a free-standing (101) film of 6 cation layers cut from tetragonal (P42/nmc) ZrO2, indexed on a 3.6 × 3.6 × 5.2 Å cell, bare, doped with 1 Ce for Zr per 45 Å² cell, dopants in the middle layers by LDA on r²SCAN+rVV10 geometries (remark: not checked against measurements) → Ce solution energy with fluorite CeO2 as the Ce source and monoclinic ZrO2 as the sink 0.287 eV per Ce, magnitude of the change in the vacuum-level step ΔE_vac due to doping 0.01 eV